First-principles data

When PdCoSi₄ (P4/mmm, No. 123) (+2.25% biaxial strain in the (001) plane) is calculated with r²SCAN, the lowest ω_opt(Γ) (< 0 if imaginary) is 143.3 1/cm.

We ran rigid-ion Morse (force field) on BaAl2ZrO6 (R32) (at 2 GPa) and found that its lowest ω_opt(Γ) (< 0 if imaginary) is -231.4 1/cm.

When Hg2SeTe (P-4m2) (+1.8% shear strain between [110] and [001]) is calculated with GGA-PBE, the lowest ω_opt(Γ) (< 0 if imaginary) is 16.13 1/cm.

We ran GGA-PBE on Fe2CoZn (P4/mmm) and found that its lowest ω_opt(Γ) (< 0 if imaginary) is 162.6 1/cm.